{"formula": "Mg2SnSiAs4", "sg": "I-4", "xc": "r²SCAN+rVV10", "m_e* (DOS) [mₑ]": 0.23, "conduction band effective density of states N_c at 300 K [per cm³]": 2.8e+18, "energy of the next conduction band above the lowest one [eV]": 0.12, "hole mass [mₑ]": 0.61, "valence band DOS mass [mₑ]": 1.0, "VB effective density of states at 300 K [per cm³]": 2.7e+19}
{"formula": "Eu₃SnI₈", "sg": "R3̄m", "xc": "r²SCAN+rVV10", "m_e* (DOS) [mₑ]": 0.56, "conduction band effective density of states N_c at 300 K [per cm³]": 1.1e+19, "energy separation to the next conduction band of the same spin [eV]": 0.75, "opposite-spin CB edge relative to the overall CB minimum [eV]": 0.00, "hole mass [mₑ]": 18, "valence band DOS mass [mₑ]": 9.1}
{"formula": "CsCN₃O₆", "sg": "P2₁/c", "xc": "DFT-r2SCAN", "m_e* (DOS) [mₑ]": 13, "conduction band effective density of states N_c at 300 K [per cm³]": 1.2e+21, "energy of the next conduction band above the lowest one [eV]": 0.00, "hole mass [mₑ]": 29, "valence band DOS mass [mₑ]": 21, "VB effective density of states at 300 K [per cm³]": 2.5e+21}
{"formula": "C₆H₈IN₃O₂", "sg": "P1̄", "xc": "r²SCAN+rVV10", "m_e* (DOS) [mₑ]": 7.7, "conduction band effective density of states N_c at 300 K [per cm³]": 5.3e+20, "energy of the next conduction band above the lowest one [eV]": 0.01, "hole mass [mₑ]": 4.7, "valence band DOS mass [mₑ]": 6.7, "VB effective density of states at 300 K [per cm³]": 4.4e+20}
{"formula": "BaBAsS₄", "sg": "Pnma", "xc": "r²SCAN+rVV10", "m_e* (DOS) [mₑ]": 2.0, "conduction band effective density of states N_c at 300 K [per cm³]": 7.2e+19, "energy of the next conduction band above the lowest one [eV]": 0.00, "hole mass [mₑ]": 2.0, "valence band DOS mass [mₑ]": 2.9, "VB effective density of states at 300 K [per cm³]": 1.2e+20}
{"formula": "K2AsTe2", "sg": "Pnma", "xc": "r²SCAN+rVV10", "m_e* (DOS) [mₑ]": 1.1, "conduction band effective density of states N_c at 300 K [per cm³]": 3.1e+19, "energy of the next conduction band above the lowest one [eV]": 0.00, "hole mass [mₑ]": 0.69, "valence band DOS mass [mₑ]": 1.2, "VB effective density of states at 300 K [per cm³]": 3.2e+19}
{"formula": "RbLiCoBr₄", "sg": "P2₁/m", "xc": "r²SCAN+U+rVV10", "m_e* (DOS) [mₑ]": 13, "conduction band effective density of states N_c at 300 K [per cm³]": 1.2e+21, "energy separation to the next conduction band of the same spin [eV]": 0.04, "hole mass [mₑ]": 1.6, "valence band DOS mass [mₑ]": 2.6, "VB effective density of states at 300 K [per cm³]": 1.1e+20}
{"formula": "Mg₃BiN", "sg": "Pm3̄m", "xc": "DFT-r2SCAN", "m_e* (DOS) [mₑ]": 0.48, "conduction band effective density of states N_c at 300 K [per cm³]": 8.4e+18, "energy of the next conduction band above the lowest one [eV]": 1.21, "hole mass [mₑ]": 0.36, "valence band DOS mass [mₑ]": 0.96, "VB effective density of states at 300 K [per cm³]": 2.4e+19}
{"formula": "NaNiAsO₄", "sg": "R3̄", "xc": "r²SCAN+U", "m_e* (DOS) [mₑ]": 0.45, "conduction band effective density of states N_c at 300 K [per cm³]": 7.7e+18, "energy separation to the next conduction band of the same spin [eV]": 0.58, "hole mass [mₑ]": 11, "valence band DOS mass [mₑ]": 11, "VB effective density of states at 300 K [per cm³]": 9.1e+20}
{"formula": "C₂₆H₄₆O₄", "sg": "P1̄", "xc": "r²SCAN+rVV10", "m_e* (DOS) [mₑ]": 3.8, "conduction band effective density of states N_c at 300 K [per cm³]": 1.8e+20, "energy of the next conduction band above the lowest one [eV]": 0.76, "hole mass [mₑ]": 15, "valence band DOS mass [mₑ]": 9.2, "VB effective density of states at 300 K [per cm³]": 7e+20}
{"formula": "NH₄PdCl₃", "sg": "P4̄m2", "xc": "DFT-r2SCAN", "m_e* (DOS) [mₑ]": 1.4, "conduction band effective density of states N_c at 300 K [per cm³]": 4.2e+19, "energy separation to the next conduction band of the same spin [eV]": 1.71, "hole mass [mₑ]": 0.27, "valence band DOS mass [mₑ]": 1.7, "VB effective density of states at 300 K [per cm³]": 5.4e+19}
{"formula": "Na₂BaHgF₈", "sg": "P2/m", "xc": "DFT-r2SCAN", "m_e* (DOS) [mₑ]": 12, "conduction band effective density of states N_c at 300 K [per cm³]": 1e+21, "energy separation to the next conduction band of the same spin [eV]": 0.20, "hole mass [mₑ]": 3.2, "valence band DOS mass [mₑ]": 8.0, "VB effective density of states at 300 K [per cm³]": 5.7e+20}
{"formula": "Li₂TlPS₄", "sg": "I4̄2m", "xc": "DFT-r2SCAN", "m_e* (DOS) [mₑ]": 0.85, "conduction band effective density of states N_c at 300 K [per cm³]": 2e+19, "energy of the next conduction band above the lowest one [eV]": 0.91, "hole mass [mₑ]": 0.60, "valence band DOS mass [mₑ]": 3.4, "VB effective density of states at 300 K [per cm³]": 1.6e+20}
{"formula": "RbMn₅S₈", "sg": "P1", "xc": "DFT-r2SCAN", "m_e* (DOS) [mₑ]": 2.2, "conduction band effective density of states N_c at 300 K [per cm³]": 8.4e+19, "energy separation to the next conduction band of the same spin [eV]": 0.22, "opposite-spin CB edge relative to the overall CB minimum [eV]": 0.05, "hole mass [mₑ]": 1.8, "valence band DOS mass [mₑ]": 2.1}
{"formula": "MgFe2PdO6", "sg": "R3", "xc": "r²SCAN+U", "m_e* (DOS) [mₑ]": 10, "conduction band effective density of states N_c at 300 K [per cm³]": 8.3e+20, "energy separation to the next conduction band of the same spin [eV]": 0.03, "hole mass [mₑ]": 22, "valence band DOS mass [mₑ]": 27, "VB effective density of states at 300 K [per cm³]": 3.5e+21}
{"formula": "Cu(IO3)2", "sg": "P21", "xc": "DFT-r2SCAN", "m_e* (DOS) [mₑ]": 6.5, "conduction band effective density of states N_c at 300 K [per cm³]": 4.1e+20, "energy separation to the next conduction band of the same spin [eV]": 0.02, "valence band DOS mass [mₑ]": 22, "VB effective density of states at 300 K [per cm³]": 2.6e+21, "energy separation to the next valence band of the same spin [eV]": 0.00}
{"formula": "LaHBr₂", "sg": "P6₃/mmc", "xc": "r²SCAN+rVV10", "m_e* (DOS) [mₑ]": 4.7, "conduction band effective density of states N_c at 300 K [per cm³]": 2.6e+20, "energy of the next conduction band above the lowest one [eV]": 0.00, "hole mass [mₑ]": 2.8, "valence band DOS mass [mₑ]": 4.0, "VB effective density of states at 300 K [per cm³]": 2e+20}
{"formula": "MgMoN2", "sg": "P63/mmc", "xc": "DFT-r2SCAN", "m_e* (DOS) [mₑ]": 3.6, "conduction band effective density of states N_c at 300 K [per cm³]": 1.7e+20, "energy of the next conduction band above the lowest one [eV]": 0.00, "hole mass [mₑ]": 0.44, "valence band DOS mass [mₑ]": 0.49, "VB effective density of states at 300 K [per cm³]": 8.7e+18}
{"formula": "Ba₃LaPu₂O₉", "sg": "C2/m", "xc": "DFT-r2SCAN", "m_e* (DOS) [mₑ]": 22, "conduction band effective density of states N_c at 300 K [per cm³]": 2.5e+21, "energy separation to the next conduction band of the same spin [eV]": 0.61, "valence band DOS mass [mₑ]": 17, "VB effective density of states at 300 K [per cm³]": 1.8e+21, "energy separation to the next valence band of the same spin [eV]": 0.62}
{"formula": "TlMnO3", "sg": "C2/c", "xc": "r²SCAN+U", "m_e* (DOS) [mₑ]": 0.44, "conduction band effective density of states N_c at 300 K [per cm³]": 7.2e+18, "energy separation to the next conduction band of the same spin [eV]": 0.92, "hole mass [mₑ]": 1.7, "valence band DOS mass [mₑ]": 4.0, "VB effective density of states at 300 K [per cm³]": 2e+20}
{"formula": "LiPaVO₅", "sg": "C2/c", "xc": "DFT-r2SCAN", "m_e* (DOS) [mₑ]": 2.0, "conduction band effective density of states N_c at 300 K [per cm³]": 7.2e+19, "energy separation to the next conduction band of the same spin [eV]": 0.00, "opposite-spin CB edge relative to the overall CB minimum [eV]": 0.51, "hole mass [mₑ]": 2.8, "valence band DOS mass [mₑ]": 1.7}
{"formula": "Ac₂Zr₂O₇", "sg": "Fd3̄m", "xc": "DFT-r2SCAN", "m_e* (DOS) [mₑ]": 0.68, "conduction band effective density of states N_c at 300 K [per cm³]": 1.4e+19, "energy of the next conduction band above the lowest one [eV]": 0.43, "hole mass [mₑ]": 1.8, "valence band DOS mass [mₑ]": 3.9, "VB effective density of states at 300 K [per cm³]": 2e+20}
{"formula": "SnV₃Br₈", "sg": "R3̄m", "xc": "r²SCAN+U+rVV10", "m_e* (DOS) [mₑ]": 9.4, "conduction band effective density of states N_c at 300 K [per cm³]": 7.2e+20, "energy separation to the next conduction band of the same spin [eV]": 0.00, "valence band DOS mass [mₑ]": 15, "VB effective density of states at 300 K [per cm³]": 1.4e+21, "energy separation to the next valence band of the same spin [eV]": 0.41}
{"formula": "C11H9BrCl2O2", "sg": "P-1", "xc": "r²SCAN+rVV10", "m_e* (DOS) [mₑ]": 7.2, "conduction band effective density of states N_c at 300 K [per cm³]": 4.9e+20, "energy of the next conduction band above the lowest one [eV]": 0.05, "hole mass [mₑ]": 8.1, "valence band DOS mass [mₑ]": 9.3, "VB effective density of states at 300 K [per cm³]": 7.1e+20}